DFT results

r²SCAN+rVV10//rev-vdW-DF2 predicts that the reaction Ru(C2H5)Cp(CO)2* + H* → RuCp(CO)2* + C2H6* on Ru(10-11) (remark: the same calculation in rev-vdW-DF2 missed its lab check; the barrier may be far too high, as the path may not begin at the reactant's lowest pose) has a ΔE‡ from the separately adsorbed reactants of 1.87 eV.
r²SCAN+rVV10 gives P42/nmc tetragonal ZrO<sub>2</sub> containing 6.25% tin on the metal sites (in-plane cell vectors of the polar phase's (001) plane scaled by -2% biaxial strain, own orientation of lowest energy, one special quasi-random Zr<sub>30</sub>Sn<sub>2</sub>O<sub>64</sub> cell) an effective coordination number of Sn of 5.5, a d<sub>mean</sub>(Sn), bond length of 2.056 angstrom, an effective coordination number of Zr of 6.5, a d<sub>mean</sub>(Zr), bond length of 2.143 angstrom, an effective coordination number of O of 3.2 and a d<sub>mean</sub>(O), bond length of 2.138 angstrom.
r²SCAN-D4/SMD//B3LYP-D4 gives the aqueous cleavage of the In-O bond of In(OH)2(H2O)-OGa(OH)2(H2O) (a cluster model of an oxide of In, Ga, Zn or Sn, such as IGZO or ITO) by H2O2 (keeping its O-O bond) (pathway with the entering group first bound to the metal, at 1 M etchant with 3 more explicit waters) (remark: this method missed its lab check; the change with temperature is unreliable; the metal has fewer neighbors than in many solids, so may react far more easily than its film; the metal may hold too few waters; ωB97M-V's barriers on metals are below measured ones; forms with a further bridge, which can be much lower, were left out) a log10(k<sub>Eyring</sub>/s⁻¹) per bond at 80 °C with 1 mol/L etchant of 7.4.
RPBE//rev-vdW-DF2 predicts that MoO<sub>2</sub>I<sub>2</sub>* → MoOI<sub>2</sub>* + O* on Mo(321) precovered with 16.2 B/nm² (A = 1.11 nm²) (remark: it may split as it lands; the saddle has no imaginary mode on a rigid slab; the surface itself rearranges; the search may have missed a lower arrangement of the layer) has a forward activation barrier from the adsorbed reactant of 0.72 eV.
r²SCAN+rVV10 predicts that a free-standing (100) film of 6 cation layers cut from β (C2/m) Ga2O3 (indexed on a 12.2 × 3.0 × 5.8 Å cell, 2×1 cell, with 5 H2O taken up on each face per 35 Å² cell) (remark: not checked against measurements; some molecules are loosely bound and turn easily; sensitive to the arrangement of H) has an average bond length d<sub>avg</sub> of O coordinated to 3 metal atoms at the surface with higher E<sub>vac</sub> of 1.93 angstrom, an average Bader charge of O bonded to 3 cations at the surface with the higher vacuum level of -1.30 e, a mean bond length of OH with 1 nearest-neighbour cation at the face of higher vacuum energy of 1.93 angstrom, an average Bader charge q(OH) at sites with 1 nearest-neighbour cation on the face of higher vacuum level of -0.67 e, an average bond length d of OH with 3 cation neighbors on the higher-vacuum-level side of 2.12 angstrom and a mean net charge per OH from Bader analysis (bound to 3 cations, higher-vacuum-level face) of -0.66 e.
r²SCAN+rVV10 gives a shorted capacitor of wurtzite ZnO (0001) between Mo(110) electrodes (8 cation planes thick, bcc Mo strained to fit the film, single domain, planes counted from the interface that the polarization points away from) (remark: not checked against measurements; an interface reacted) a mean QTAIM charge of the cations in cation plane 7 of 1.19 e and a mean QTAIM charge of the cations in cation plane 8 of 0.62 e.
LAK on r²SCAN geometries predicts that Ge-doped InAlP<sub>2</sub> (P4̅m2), 6.25% Ge_P, 1.4×10²¹ cm⁻³ (ordered alloy, periodically repeated neutral dopants, lattice constants fixed at the undoped r2SCAN values, no SOC) (remark: not checked against measurements; its carriers are neither clearly free nor bound; the valence band edge is ill-defined) has a doping-induced shift of the lowest level of the split valence band edge (minority spin) of -0.275 eV, a minority-spin spectral weight of the lowest VBM sublevel of 24 %, a change in energy with doping of the next-to-lowest level split from the top of the valence band, for minority spin of 0.243 eV, a spectral weight of the second-lowest minority-spin level derived from the valence-band edge of 41 %, a shift on doping of the third-lowest level into which the valence band edge splits, minority spin of 0.841 eV and a weight in the minority-spin spectral function of the third-lowest split valence-band-edge level of 24 %.
LC-ωPBE-D3(BJ)/SMD//B3LYP-D4 predicts that the rupture of the Si–N linkage upon OH⁻ attack on SiF<sub>3</sub>–N(SiH<sub>3</sub>)<sub>2</sub> (a molecular model of silicon nitride) in aqueous media (6 additional explicit H₂O, etchant at 1 mol L⁻¹, associative reaction path) (remark: this method missed its lab check; the change with temperature is unreliable; ωB97M-V's Si-N barriers are far below those from measured etch rates) has a log10(k<sub>Eyring</sub>/s⁻¹) per bond at 80 °C with 1 mol/L etchant of 2.3.
r²SCAN predicts that a near-interface V_Ga at Al<sub>2</sub>O<sub>3</sub>/Ga-terminated GaAs(001) (9.0 Å into the GaAs from interface 2, the lower cation-terminated (001) face of GaAs against Al2O3, at a site bonded to 4 As) (remark: one site in one model; shallow levels aren't counted; the defect moves or rebonds away from this site) has a most stable defect charge state with the Fermi energy at the valence-band maximum of GaAs of 1 e and a stable charge state at the CBM of GaAs of -3 e.
r²SCAN+rVV10 gives one NO molecule in amorphous TiSi2O6 (at one cell's lowest site, centred 2.49 Å from the nearest atom of the undisturbed glass, closest contact N to Ti 2.73 Å, at rest) (remark: a learned potential made the glass; bonds of the glass change; the search can miss sites where the gas takes an electron or reacts; counted from a lower form of the glass) a q<sub>Bader</sub>(molecule) of 0.01 e, a spin moment on the molecule normalized to the free-molecule value of 0.94, a length of the intramolecular bond (r<sub>intra</sub>) of 1.161 angstrom, a maximum atomic displacement of the glass of 0.56 angstrom and a glass deformation energy E<sub>def</sub> of 0.08 eV.
r²SCAN ΔSCF on r²SCAN+rVV10 geometries predicts that a C atom (bonded to H and 2 C; one of 5 alike) of intact adsorbed benzaldehyde on amorphous Al<sub>2</sub>O<sub>3</sub> surface with OH at an areal density of 7.2 nm⁻² (at a coverage of 0.90/nm²) (remark: not checked against measurements; one small patch, and a learned potential made the glass; the surface is metastable, as it has a lower form) has an initial-state part of the C 1s shift (relative to C bonded to H and 2 C in gaseous benzaldehyde, a mean over 5 such atoms) of 0.84 eV.
HISS predicts that the V<sub>O</sub>-F<sub>O</sub> complex in α-quartz SiO<sub>2</sub> (total magnetic moment 0 μB for q = +1 and 1 μB for q = 0) (remark: one vibration describes it poorly; from an extrapolated curve; such barriers missed their lab check, and real ones can be far lower) has a classical electron capture barrier at charge +1 from the configuration coordinate diagram of 0.11 eV.
rev-vdW-DF2//r²SCAN+rVV10 predicts that the etch step (*Si)3SiBr + HCl(g) → (*Si)2SiBrCl + *SiH (HCl breaking the Si-Si back bond) on Si(111):H (1 H per top Si) (in-plane cell area of 1.15 nm²) (remark: not checked against measurements) has a ΔE<sub>ads</sub> prior to reaction (< 0 when bound) of -0.20 eV and a relative energy of the product at the best site found (separated reactants as zero) of 0.34 eV.
rev-vdW-DF2 gives the reaction Ni(CH2CHCH2)2* → Ni(CH2CHCH2)* + CH2CHCH2* on Si-terminated NiSi2(111) precovered with 7.8 H per nm² (1.15 nm² cell) a nickel-carbon distance in the activated complex (bond being broken) of 3.01 angstrom, a TS imaginary mode frequency with a frozen slab (absolute value) of 65 cm^-1, a net Bader charge of the adsorbate at the transition state of -1.21 e and a ΔZPE‡ (forward) of -0.01 eV.
LAK on r²SCAN geometries predicts that a Ga atom (bonded to 4 O; 3.82 Å from the defect) at an O vacancy (charge 0; the missing O was bonded to 2 In and 2 Ga; nearest metals In at 1.9 Å, Ga at 1.9 Å, Ga at 2.4 Å, In at 2.4 Å and In at 3.6 Å) in amorphous In-Ga-Zn oxide (In:Ga:Zn = 2:3:1) (remark: such values missed their lab check; a learned potential made the glass) has a ⁷¹Ga quadrupole coupling constant (C_Q) of -12.2 MHz.
rev-vdW-DF2 gives the band of the bend of CH bonded to two C and W (the lower in wavenumber of 2 such; 2 modes per cell) at the reacting site after the step RuCp2 → Ru(C5H5)* + C5H5* on bare W(110) (1.1 nm² cell) (remark: not checked against measurements; the product may have lower forms) an absolute IR intensity A per cell (E-field perpendicular to the surface) of 0.1 km/mol.